| crystal | space group | system | theory | remark | result |
|---|---|---|---|---|---|
| amorphous In-Ga oxide (In:Ga = 1:1) | - | Ga atom (bonded to 4 O; to 5 O without the defect; 2.38 Å from the defect) at interstitial H (charge +1; as a hydroxyl; nearest metals Ga at 2.4 Å, In at 2.7 Å, In at 2.8 Å, Ga at 3.1 Å and Ga at 3.3 Å) | HSE06 on r2SCAN geometries | such values missed their lab check; a learned potential made the glass | ⁷¹Ga quadrupole coupling constant (C_Q) -15.8 MHz |
| N adatom on bcc Mo(110), one per surface cell | - | in-plane cell area 112 Å² | DFT-r2SCAN | - | avg. Mo-N bond length, deposit–substrate 1.99 Å |
| F-doped, Ti-deficient anatase TiO2 (4 F_O + 1 V_Ti in 16 f.u.) | - | lowest-energy configuration found, zero stress | DFT-PBEsol | the same calculation in r2SCAN+rVV10 missed its lab check; these methods wrongly put other TiO2 phases below rutile | E_rel (rutile reference) -41.5 meV per formula unit |
| antipolar Pbca-ZrO2 with 6.25% of the host cations replaced by germanium | - | lattice-matched to the polar phase's (111) plane under -1% biaxial strain, own minimum-energy orientation, cation disorder from a single Zr30Ge2O64 SQS | HSE06 on r2SCAN+rVV10 geometries | not checked against measurements | calculated electronic band gap (counting any defect levels) 5.0 eV |
| monoclinic Ga2O3 | - | oxygen–titanium defect pair (O_i–Ti_Ga), most stable geometry for each charge state | DFT-r2SCAN | not checked against measurements | lowest principal value of the defect elastic dipole, q = +1, Fermi energy at the valence-band maximum (expansion positive) 6.6 eV; intermediate principal value of the elastic dipole tensor (positive = expansive) for charge state +1, Fermi level at the VBM 9.3 eV; elastic dipole tensor, max. principal value (q = +1, E_F at VBM, > 0 for expansion) 12.1 eV |
| gas-phase reaction SnH3(NEtMe) → SnH3 + NEtMe | - | - | a collision-limit estimate on PBE0-D3(BJ) | not checked against measurements | log10(k∞,max/s⁻¹) at 200 °C -7.2; log10(k∞,max/s⁻¹) at 300 °C -2.8; log10(k∞,max/s⁻¹) at 400 °C 0.4 |
| diamond cubic Si | - | nitrogen at a substitutional site, N↑ − N↓ equivalent to 1 μB at q = 0 and 0 μB at q = -1 | DFT-r2SCAN | such values missed their lab check | energy released on relaxing charge state 0 from the equilibrium geometry of charge state -1 to its own 0.21 eV; Huang–Rhys factor in charge state 0, starting from the geometry of charge state -1 8.7; effective phonon energy ħΩ in charge state 0, along the 0/-1 configuration coordinate 24 meV; energy released on relaxing charge state -1 from the equilibrium geometry of charge state 0 to its own 0.13 eV; Huang–Rhys factor in charge state -1, starting from the geometry of charge state 0 6.2; effective phonon energy ħΩ in charge state -1, along the 0/-1 configuration coordinate 20 meV |
| amorphous In-Ga-Zn oxide (In:Ga:Zn = 4:2:3) | - | O atom (bonded to 1 In and 3 Zn at 2.00 to 2.08 Å), defect-free, quenched sample 5 | LAK on r2SCAN geometries | such values missed their lab check; a learned potential made the glass | oxygen-17 quadrupolar coupling C_Q -1.88 MHz |
| Rh | Fm-3m | randomly placed P atoms on Rh sites, 2.9 per 100 lattice sites | r2SCAN on PBEsol geometries | - | approximate Rh share of the projected DOS at the Fermi level 100 %; approximate P share of the projected DOS at the Fermi level 0.0 % |
| 4H-SiC | P63mc | substitutional fluorine impurity at the carbon site, 4H polytype, charge +3, Cs symmetry, atom: the defect's F, with 4 Si as neighbours | DFT-r2SCAN | - | largest eigenvalue of the on-site force-constant matrix (all other atoms held fixed) 4.38 eV/Å²; second-largest eigenvalue of the single-atom Hessian (all other atoms frozen) 3.44 eV/Å²; smallest eigenvalue of the on-site force-constant matrix with all other atoms held fixed 3.02 eV/Å² |
| self-trapped-hole peroxide state (q = +2) in a-In-Ga-Zn-O with In:Ga:Zn = 5:1:3 | - | on atoms within a few Å of an O site at the top of the valence band, originally bonded to Zn at 1.89 Å, In at 2.07 Å, In at 2.24 Å, In at 2.24 Å, Fermi level at the conduction band minimum, against the perfect film | DD-PBE0 | a learned potential made the glass; not checked against measurements, and a related check on crystals missed; one site in one model | formation energy of the defect in the +2 charge state 3.19 eV |
| AlH2(Me-amd) adsorbed on the Al/Ni-terminated (110) surface of NiAl | - | Me-amd: N,N'-dimethylacetamidinate | detailed balance with unit sticking on rev-vdW-DF2 | this method missed its lab check on binding energies | lg(k_des/s⁻¹) at T = 200 °C -4.7; lg(k_des/s⁻¹) at T = 300 °C -0.9; lg(k_des/s⁻¹) at T = 400 °C 1.8 |
| tBuOH adsorbed on bare cubic TaN(100), distorted | - | associative (non-dissociative) adsorption at 0.65 nm⁻² | r2SCAN+rVV10 | the thin slab distorts; the surface is metastable, as it has a lower form | shortest O(adsorbate)-Ta(surface) bond length 2.22 Å; largest Δr(C–O) upon adsorption 0.030 Å; largest Δr(O–H) upon adsorption 0.014 Å |
| a single Au adatom on Au(111) under 3% of biaxial compression | - | - | r2SCAN+rVV10 | - | shortest distance to an Au atom at the transition state of the lowest-barrier hop 2.65 Å; z_TS − z_top(clean) for the lowest-barrier hop 2.02 Å; Bader charge at the saddle point of the lowest-barrier hop -0.05 e; magnitude of the Hirshfeld atomic spin population N↑ − N↓ of the adatom at the easiest hop's saddle point 0.00 Bohr magnetons |
| aqueous oxidation of the Si-Si bond of SiH-Si across the dimer of a nine-atom cage cut from Si(100) and capped with H (a cluster model of silicon) by H2O2 | - | 3 extra explicit H2O, [etchant] = 1 M, multistep oxidation pathway | ωB97M-V/C-PCM//B3LYP-D4 | this method missed its lab check | largest free energy barrier at 25 °C measured from the reactants or any preceding minimum 127.4 kJ/mol; lg(k/s⁻¹) per bond from Eyring theory at 25 °C and c(etchant) = 1 mol/L -9.5 |
| amorphous HfAl2O5 | - | reaction Hf-O + HF → Hf-F + H-O of one molecule with one Hf-O bond, at one 2.23 Å bond picked as typical, with the attacked Hf bonded to 5 O, and the leaving O to 1 Al and 2 Hf at angles of 100° and 140° to the bond | r2SCAN+rVV10 | this method missed its lab check on reaction energies; a learned potential made the glass; other bonds change too; the search is unsure in glasses with a metal; the molecule falls apart with no barrier | product-state energy with the free molecule plus empty glass as the zero of energy (negative = more stable) 0.12 eV |
| Pt(111) bearing 3.7 terrace F per nm² | - | etch step *PtF4 + *F → PtF5(g) (the Pt is an adatom, and takes F from the terrace), 1.07 nm² surface cell | RPBE//r2SCAN+rVV10 | not checked against measurements; its electronic state is in doubt | reaction energy to the adsorbed product in its lowest form found 0.48 eV |
| AlH3(N(CH3)3) adsorbed on Al-terminated θ-CuAl2(001) | - | - | r2SCAN+rVV10//rev-vdW-DF2 | the same calculation in rev-vdW-DF2 missed its lab check on binding energies | harmonic Gibbs free energy of adsorption at 10 Pa and 200 °C -0.63 eV; harmonic Gibbs free energy of adsorption at 10 Pa and 300 °C -0.35 eV; harmonic Gibbs free energy of adsorption at 10 Pa and 400 °C -0.08 eV |
| aqueous-phase H3PO4 attack cleaving the Zr–N linkage of the Zr(OH)3-NH2 cluster representing an oxidized zirconium nitride surface | - | 1 M etchant, 3 more waters treated explicitly, bond from the metal to the incoming group forms first | ωB97M-V/C-PCM//B3LYP-D4 | this method missed its lab check; the change with temperature is unreliable; the metal has fewer neighbors than in many solids, so may react far more easily than its film; the metal may hold too few waters; ωB97M-V's barriers on metals are below measured ones | lg(k/s⁻¹) per bond from Eyring theory at 80 °C and c(etchant) = 1 mol/L 4.1; lg(k/s⁻¹) per bond from Eyring theory at 160 °C and c(etchant) = 1 mol/L 5.6 |
| pristine monoclinic ZrO2(-111) | - | surface Zr atom (bonded to 6 O and H; 0.8 Å below the adsorbate-free surface's top heavy atom; one of 2 alike) beside reacted trisilylamine (split into SiH3 (on O) and H6NSi2 (on Zr)), surface coverage 0.75 nm⁻² | r2SCAN ΔSCF on r2SCAN+rVV10 geometries | its lab check passed, but had no case like this; other products may be lower; less sure for a transition metal in a compound | Zr 3d5/2 binding energy shift relative to the substrate peak -0.14 eV; ΔBE_initial(Zr 3d5/2) vs. substrate peak -0.22 eV; final-state component of the Zr 3d5/2 CLS (referenced to the substrate line) 0.08 eV |
| bare β-Si3N4(0001) | - | Si atom (bonded to 4 H) of intact adsorbed SiH4, coverage 0.67 per nm² | PBEsol ΔSCF on r2SCAN+rVV10 geometries | its lab check passed, but had no case like this; the surface is metastable, as it has a lower form; at best metastable, as a reacted form is lower | Si 2p3/2 core-level binding energy (CLBE, from the surface's pre-adsorption vacuum level, aligned to one measured peak) 106.60 eV; Si 2p3/2 binding energy shift relative to the substrate peak -0.12 eV |
| the gas-phase reaction TaCl4I → TaCl3I + Cl | - | - | ωB97M(2)//PBE0-D3(BJ) | - | bond strength as the dissociation enthalpy at T = 298 K 347.4 kJ/mol |
| nonstoichiometric wurtzite-type ZnO in which 2.08% of the oxygen positions are left empty and uncompensated | - | Zn48O47 supercell, cell shape and volume relaxed to zero stress | DFT-HSE06 | not checked against measurements | electromechanical coupling coefficient k_t² 6.2 % |
| hexagonal Pd2Ge | - | crystal structure from r2SCAN | r2SCAN + Boltzmann transport with a constant relaxation time | this method missed its lab check on Hall coefficients for a constant mean free path; the mean Hall coefficient's sign depends on the scattering that is assumed | ordinary Hall coefficient R_0 at 295 K in a weak field parallel to a (negative for electron-like carriers) 2.01 ×10⁻¹⁰ m³/C; ordinary part of the weak-field Hall coefficient at 295 K for H//c (R_H < 0 if electron-like) -4.96 ×10⁻¹⁰ m³/C; ordinary Hall effect (OHE) coefficient averaged over orientations at 295 K (weak field, negative for electrons) -0.312 ×10⁻¹⁰ m³/C |
| atomic H on the Si-terminated PtSi(011) surface | - | axes b < a < c, 1.3 H atoms/nm², most stable site | RPBE on rescaled rev-vdW-DF2 geometries | the same calculation in rev-vdW-DF2 missed its lab check on pure metals; run without spin, though it may be magnetic | ΔE_H = E(H*) − E(*) − ½ E(H2, gas) -0.57 eV |
| O-vacancy defect in an a-Ga-Zn-O film composition of Ga:Zn = 5:1 (atomic) | - | sample #7, 174 atoms | HSE06 (relaxed in HSE06) | a learned potential made the glass; not checked against measurements; the RPA puts such levels lower in energy | energy separation E_C − E_T for the +2/0 transition between the lowest-energy sites of the two charge states 0.40 eV |
| amorphous InGaZnO4 (cooled at 3 K/ps) | - | O atom (bonded to 3 In and 1 Zn; 3.70 Å from the defect) at an O vacancy holding one H (charge -1; as H on metal; the missing O was bonded to 2 Ga and 1 Zn; nearest metals Ga at 1.6 Å, Zn at 1.7 Å, Ga at 2.1 Å, Ga at 3.1 Å and Zn at 3.5 Å) | LAK on r2SCAN geometries | such values missed their lab check; a learned potential made the glass; it may ionize in a larger cell; metals trap two of the electrons, and in HSE06 such forms are almost never as stable as charge +1 | oxygen-17 quadrupolar coupling C_Q -2.56 MHz |
| single Rh atom on freestanding pristine monolayer ZrS2 in the 1T phase | - | - | RPBE on r2SCAN+rVV10 geometries | the same calculation in r2SCAN+rVV10 missed its lab check; may not be converged | E_TS (through-sheet penetration, free atom = 0) -1.87 eV |
| In-Ga-Zn oxide (amorphous, 1:1:4 metal atomic ratio) | - | In atom (bonded to 6 O at 2.06 to 2.27 Å), no defects, quench #3 | DFT-r2SCAN | such values missed their lab check, which had only other elements; a learned potential made the glass | C_Q (e²qQ/h) of ¹¹⁵In 207 MHz; quadrupolar asymmetry parameter η_Q 0.61 |
| SrAg2Ge2 | I4/mmm | Fuchs–Sondheimer p = 0, no grain-boundary scattering, averaged over orientations | RPBE + a Boltzmann size-effect model | not checked against measurements; its bulk resistivity comes from a calculation that missed its lab check | 295 K resistivity of a square nanowire, 5 nm × 5 nm cross-section 50.4 uOhm cm; 295 K resistivity of a square nanowire, 10 nm × 10 nm cross-section 33.1 uOhm cm; 295 K resistivity of a square nanowire, 20 nm × 20 nm cross-section 24.4 uOhm cm; 295 K resistivity of a square nanowire, 50 nm × 50 nm cross-section 19.3 uOhm cm |
| gas-phase dissociative ionization e⁻ + MgH(OEt) → MgH⁺ + OEt + 2 e⁻ | - | - | B2GP-PLYP-D3(BJ)//ωB97X-D3(BJ) | not checked against measurements; a structure keeps a stray imaginary mode | thermochemical threshold at 0 K 11.14 eV |
| gas-phase reaction Hf(MeCp)2(CH3)2 + Si(NH2)4 → Hf(NHSi(NH2)3)(MeCp)2(CH3) + CH4 | - | second reactant: a molecular model of an amino group; surface modeled: silicon nitride | r2SCAN-D4//ωB97X-D3(BJ) | not checked against measurements | ΔH of reaction at 298 K -115.8 kJ/mol |